DFT results

crystal, space group, system, method, remark, result
V2CoS6, C2/m, -, rVV10, -, mean density of states in a window of roughly ±0.2 eV centred on EF 0.446 states/eV per atom; near-EF spin polarization 68.39 %; maximum atom-resolved spin moment 0.473 μB
Al3Ru2, I4/mmm, -4.5% biaxial strain parallel to (110), DFT-HSE06, -, mean density of states in a window of roughly ±0.2 eV centred on EF 0.175 states/eV per atom; ΔE vs. the undeformed cell 80.27 meV atom⁻¹; mean in-plane stress (negative in compression) -23.73 GPa
PbTe3, P4/mmm, in the SnTe3 lattice, DFT-HSE06, "doubtful: the k-mesh, or the interpolation on it, may be too coarse", mean density of states in a window of roughly ±0.2 eV centred on EF 0.319 states/eV per atom; Fermi velocity averaged over the Fermi surface 14.19 10⁵ m/s
AlB3As4, R3m, under 10 GPa, PBEsol+SOC, -, mean density of states in a window of roughly ±0.2 eV centred on EF 0.093 states/eV per atom
GaAg2Y3, P4/mmm, -, DFT (LDA), -, mean density of states in a window of roughly ±0.2 eV centred on EF 0.701 states/eV per atom
Al2LiLu3, P4/mmm, -, DFT-r2SCAN, -, mean density of states in a window of roughly ±0.2 eV centred on EF 0.468 states/eV per atom
D022 Al3Nb, -, "-2.4% biaxial strain in (110), no Poisson relaxation", DFT (LDA), -, mean density of states in a window of roughly ±0.2 eV centred on EF 0.155 states/eV per atom; Fermi velocity averaged over the Fermi surface 2.907 10⁵ m/s
Ni8Re, I4/mmm, -, optB86b-vdW+SOC, -, mean density of states in a window of roughly ±0.2 eV centred on EF 1.258 states/eV per atom
MgZrAuAg, F-43m, -, r2SCAN+SOC, -, mean density of states in a window of roughly ±0.2 eV centred on EF 0.450 states/eV per atom; Fermi velocity averaged over the Fermi surface 4.793 10⁵ m/s
ZrHf3C4, Pmmm, -, OFR2, -, mean density of states in a window of roughly ±0.2 eV centred on EF 0.134 states/eV per atom
GaInFeMn, Pmmm, -3% biaxial strain parallel to (010), DFT-PBEsol, doubtful: it relaxed to a cell whose proportions differ from the given one's by over 8%, mean density of states in a window of roughly ±0.2 eV centred on EF 0.650 states/eV per atom; Fermi velocity averaged over the Fermi surface 3.805 10⁵ m/s; near-EF spin polarization -48.20 %; maximum atom-resolved spin moment 2.763 μB; ΔE vs. the undeformed cell 20.75 meV atom⁻¹; mean in-plane stress (negative in compression) -8.594 GPa
SnGe3C2, P3m1, at 5 GPa, HISS, -, mean density of states in a window of roughly ±0.2 eV centred on EF 0.078 states/eV per atom